DFT results

At the DD-r²SCANH level, Hg3Mg3ZnSe7 (space group No. 146) shows a computed bandgap of 2.00 eV.
According to HSE06 hybrid DFT, ScCuSi (space group P63/mmc) (+1.6% biaxial strain in the (0001) plane) has a DOS within ~0.2 eV of EF of 0.265 states/eV per atom, a strain energy Es of 6.209 meV/atom and an average of the two in-plane principal stresses (tension taken as positive) of 3.891 GPa.
According to r2SCAN meta-GGA, NbRh2Zn (space group No. 123) has a D_calc of 10.40 g cm⁻³, a mean NN distance of 2.641 Å, a unit-cell parameter a of 2.942 Å, a lattice parameter c of 6.714 Å and a mean Nb-site bond distance (CN = 12) of 2.808 Å.
According to PBEsol+DMFT, Hf3Co (space group No. 123) has a largest long-lived d-shell local moment in the paramagnetic state of 0.415 μ_B, a largest instantaneous d-shell moment m_inst of 1.475 μ_B and a quasiparticle mass renormalization of 1.278.
According to SG4, BiSbO4 (space group I41/a) has a direction-averaged hole mass mh (harmonic mean) of 1.547 mₑ.
According to r2SCAN meta-GGA, VGaF6 (space group No. 148) ((0001) biaxial strain, ε = +1.5%) has a V/N of 12.3 A^3/atom.
At the HSE06 hybrid DFT level, Sr2EuAl (space group P4mm) shows a DOS within ~0.2 eV of EF of 0.566 states/eV per atom, a DOS spin polarization near EF of -2.05 %, a Hill shear modulus of 13.01 GPa, a modulus of elasticity (Hill average) of 31.28 GPa, an elastic modulus C11 of 37.65 GPa and an elastic modulus C12 of 5.49 GPa.
At the MS0 level, PtAlO4 (space group No. 65) shows a DOS within ~0.2 eV of EF of 0.431 states/eV per atom.
According to HSE06 hybrid DFT, AlB2N3 (space group No. 44) (pressurized to 8 GPa) has a computed minimum vertical band gap of 4.788 eV.
At the HSE06+D3(BJ) level, GeAsSe (space group No. 12) shows a computed bandgap of 0.97 eV.
At the vdW-DF-cx level, WTaN2 (space group No. 156) shows a DOS within ~0.2 eV of EF of 0.790 states/eV per atom and a Fermi velocity averaged over the Fermi surface of 2.671 10⁵ m/s.
At the PET-OMAD-S (machine-learned potential) level, Ca2MgNBi (space group No. 123) shows a V/N of 20.8 A^3/atom.
According to TM, HfFeIrAl (space group No. 216) has a V/N of 14.3 A^3/atom.
According to DFT (PBEsol), CsRbOsO2F4 (space group No. 8) ((001) biaxial strain, ε = -1.5%) has a V/N of 17.4 A^3/atom.
At the DFT-LDA level, HfSc3In4 (space group I4/mmm) shows a computed bandgap of 0.00 eV.
According to MACE-MPA-0 (machine-learned potential), Cd4SnTe5 (space group No. 139) has a V/N of 29.6 A^3/atom.
According to r²SCAN+SOC, V3Pd4 (space group No. 191) has a V/N of 14.1 A^3/atom.
At the DFT (PBEsol) level, Zn2HgSTe2 (space group Imm2) shows a B0 of 53 GPa.
At the r2SCAN meta-GGA level, Ga4AlAs5 (space group No. 44) shows a heat of formation of -0.49 eV atom⁻¹.
According to r2SCAN meta-GGA, Sr2AuZn (space group No. 38) has a heat of formation of -0.52 eV atom⁻¹.
According to DFT (PBEsol), VPd2Al (space group No. 225) (remark: not the ground state; without LO-TO splitting) has a highest phonon wavenumber at q = 0 (without LO–TO splitting) of 269 cm⁻¹.
At the r2SCAN meta-GGA level, ZnAlAsS (space group R3m) (-1.2% biaxial strain in the (0001) plane) shows a strain energy Es of 3.327 meV/atom and an average of the two in-plane principal stresses (tension taken as positive) of -2.060 GPa.
According to DFT-LDA, In3AlSb3As (space group No. 8) (uniaxially strained by -0.5% along [100]) has a V/N of 30.6 A^3/atom.
At the PET-OMat-S (machine-learned potential) level, Sr2Ag (space group No. 58) (pressurized to 1 GPa) shows a lowest zone-center optical phonon frequency (negative if imaginary) of 40.87 cm⁻¹.